{"formula": "BaMgSn2", "sg": "Pnma", "case": "119Sn Mössbauer spectrum", "xc": "r2SCAN", "mean isomer shift δ with respect to CaSnO₃ or SnO₂ [mm/s]": 2.05}
{"formula": "triclinic CoF₆Rh", "sg": "P1̄, triclinic", "xc": "r2SCAN+U", "ΔEf [eV/atom]": -1.98}
{"formula": "LaYRh4In2", "sg": "P-6m2", "xc": "r2SCAN", "La 5d partial density of states at the Fermi level per eV per La atom": 0.60, "La 4f partial density of states at the Fermi level per eV per La atom": 0.038, "Y 4d partial density of states at the Fermi level per eV per Y atom": 0.39, "Rh 4d partial density of states at the Fermi level per eV per Rh atom": 0.47, "In 5s partial density of states at the Fermi level per eV per In atom": 0.072, "In 5p partial density of states at the Fermi level per eV per In atom": 0.28}
{"formula": "orthorhombic Ba₂In₃Pt₄", "sg": "Cmce, orthorhombic", "xc": "r2SCAN", "per-atom electron population of the occupied Ba(5p) states": 5.9, "centre of gravity of the occupied Ba 5p states with respect to the Fermi energy [eV]": -13.41, "per-atom electron population of the occupied Pt(5d) states": 9.2, "centre of gravity of the occupied Pt 5d states with respect to the Fermi energy [eV]": -2.98, "per-atom electron population of the occupied In(5s) states": 1.3, "centre of gravity of the occupied In 5s states with respect to the Fermi energy [eV]": -5.86}